## Ba3IrC4 (space group C2/m)
DFT (r2SCAN) results
5d-projected local density of states at the Fermi level per eV per barium atom: 0.55
5d-projected local density of states at the Fermi level per eV per iridium atom: 0.15
2p-projected local density of states at the Fermi level per eV per carbon atom: 0.18

## CaPdIn (space group P-62m)
DFT (r2SCAN) results
3d-projected local density of states at the Fermi level per eV per calcium atom: 0.43
4d-projected local density of states at the Fermi level per eV per palladium atom: 0.24
5s-projected local density of states at the Fermi level per eV per indium atom: 0.071
5p-projected local density of states at the Fermi level per eV per indium atom: 0.88